formula, space group, system, theory, remark, result
CdKP, No. 129, -, r2SCAN, -, lattice constant a 4.472 Å; lattice constant c 7.745 Å; density 3.913 g/cm³; mean distance to the nearest neighbour 2.944 Å
Cu2S4SnZn, No. 121, -, r2SCAN+D3(BJ)-ATM, -, calculated band gap 0.4 eV
H2SeCl, P1, at 2 GPa, rVV10, without LO-TO splitting, top optical phonon 2224 cm-1
CdGeK2Te4, No. 82, -, HSE06, -, calculated band gap 1.9 eV
BrCl2K, No. 166, -, r2SCAN, -, elastic Debye temperature 132.1 K
CTiV2, No. 63, -, PET-OMat-S (machine-learned potential), -, bulk modulus 213 GPa
BrNaO6Ra2, No. 225, -, WC, doubtful, hole mass (harmonic mean over directions) 2.699 m_e
AgBr3ClRb2, No. 38, -, PBEsol, -, elastic Debye temperature 129.4 K
GaGeKS3Se, No. 1, -, r2SCAN, -, static permittivity 8
BrCsF2, No. 166, -, r2SCAN, -, mean electron mass 1.27 m_e
H2SSr2, No. 139, -, r2SCAN, -, volume 19 Å³/atom
In4LiPd2Sr, No. 71, -, HSE06, -, volume 22 Å³/atom
CdHg4Te5, No. 160, -, Stillinger-Weber (force field), -, volume 34 Å³/atom
MgCdSi2Sb2P2, C2, -, PET-OMat-S (machine-learned potential), -, shear modulus (Hill average) 26.19 GPa; Young's modulus (Hill average) 67.43 GPa; highest zone-centre vibration of the computed cell 418.9 cm⁻¹; energy of mixing from MgCdSi2P4 and MgCdSi2Sb4 in the I-4 structure 47.11 meV/atom; Poisson's ratio (Hill average) 0.287; longitudinal speed of sound in a polycrystal 4.674 km/s
La2BiO2, I4/mmm, +3.38% shear strain between [001] and [100], r2SCAN, -, lowest optical phonon at the zone centre (negative if imaginary) 56.99 cm⁻¹
MgHgZn2Te4, P3m1, -, HSE06, -, calculated band gap 1.3 eV